Computed values

Li2MgCl4 in Fd-3m, no. 227, (110) slab | r2SCAN | surface energy: 0.31 J m-2
Hf5Hg3N3 in P63mc, (0001) surface | r2SCAN | surface energy: 0.90 J m-2
Bi3In2Ga3O12 in Ia-3d, no. 230 | r2SCAN | rigidity modulus: 61 GPa | tensile modulus: 160 GPa
Sn7OsSi16O48 in P2 | r2SCAN (remark: the magnetic order is undecided) | maximum magnetic moment on an individual atom: 0.96 μB | saturation magnetization: 0.03 T
Nd3Si6N11 in P4bm, no. 100, B dopant on a Si site (B_Si) | the study of a defect (r²SCAN, against HSE06's band edges, with one trapped carrier's self-interaction removed) | defect formation energy (DFE) with E_F at the center of the band gap, under defect-favoring growth conditions: 1.16 eV
GaSeI in I4_1/a, no. 88 | r2SCAN | formation enthalpy: -0.68 eV per atom
Y3Sc3MoSb2 in P-62m, no. 189 | r2SCAN | rigidity modulus: 46 GPa | tensile modulus: 113 GPa
RuIrCu2 in P-3m1, no. 164 | r2SCAN | magnetic moment: 0.00 μB per atom